First-principles data

| crystal | space group | method | remark | mixing enthalpy with respect to R32 Au5Sn and R32 Cu5Sn [meV per atom] |
|---|---|---|---|---|
| Cu3Au2Sn | C2 | DFT (LDA) | doubtful | -8.300 |